α-quartz SiO<sub>2</sub>(0001) with 9.7 geminal OH groups per nm², etch step (*O)2Si(OH)2 + HCl(g) + H2O(g) → (*O)2SiCl(OH) + H2O(g) + H2O(g) (HCl replacing OH, with H2O as the proton's relay), A = 1.44 nm² per surface cell; rev-vdW-DF2//r²SCAN+rVV10 (remark: r2SCAN+rVV10 missed its lab check on barriers; a higher saddle may lie on the way; the saddle covers only a later part of the step; the saddle covers only part of the step); energy barrier of the back reaction from the adsorbed products: 0.51 eV
β-Si<sub>3</sub>N<sub>4</sub>(0001) with surface group densities of 6.0 nm⁻² for NH<sub>2</sub> and 6.0 nm⁻² for NH, etch step (*N)2(*NH)Si(OH) + H2O(g) + NH3(g) → (*N)2Si(OH)2···*NH2 + NH3(g) (H2O adding across the Si-N back bond (to *NH), with NH3 as the proton's relay), 1.50 nm² slab model; r²SCAN+rVV10 (remark: this method missed its lab check on barriers; a higher saddle may lie on the way; a lower path may exist; the saddle covers only a later part of the step; the saddle covers only part of the step); energy barrier for the back reaction from the adsorbed product complex: 0.99 eV
otherwise uncovered silicon (001) surface with 2×1 periodicity, reaction AsH* → As* + H* (decomposition of an adsorbed fragment; the group's H moves to a surface Si atom that is two bonds from its site) bridging the two atoms of one dimer (Si and Si), lateral cell area of 2.36 nm²; r²SCAN+rVV10 (remark: this method missed its lab check on barriers; a spin crossing wasn't calculated; its electronic state is in doubt; the path was followed in a higher electronic state); reverse activation energy: 0.90 eV
Ge(100)-(2×1), with one OH and one H on each dimer, and every OH on the same side of the row, etch step (*Ge)2(*GeH)Ge(OH) + HBr(g) → (*Ge)2(*GeH)GeBr + H2O(g) (HBr replacing OH), at the Ge that starts bonded to O at 1.80, Ge at 2.44, Ge at 2.45 and Ge at 2.52 Å, whose 1.80 Å bond breaks, 1.28 nm² cell; rev-vdW-DF2//r²SCAN+rVV10 (remark: r2SCAN+rVV10 missed its lab check on barriers; a higher saddle may lie on the way; the saddle covers only a later part of the step; the saddle covers only part of the step); energy barrier for the back reaction from the adsorbed product complex: 0.54 eV